Computed values

Compound & Symmetry & Case & Theory & Remark & Result \\
\hline
Ba3Sc4O9 & R-3 & +4.5% biaxial strain in the (11-20) plane, other dimensions held & HSE06 & - & calculated lowest direct band-gap energy E$_{dir}$ 4.874 eV \\
Al$_7$InN$_5$AsP$_2$ & No. 6 & +1% uniaxial strain along [010] & PBEsol & without LO-TO splitting & top zone-centre optical mode 713 cm⁻¹ \\
Ag$_2$Rb$_3$I$_5$ & No. 71 & - & r²SCAN+D3(BJ)-ATM & - & calculated E$_{gap}$ 2.67 eV \\
TiLa$_2$CaO$_6$ & No. 148 & - & HSE06+BSE & doubtful & binding energy of the first direct exciton 0.926 eV; optical gap (lowest bright exciton) 4.148 eV; index of refraction at 589 nm (excitons included) 2.184 \\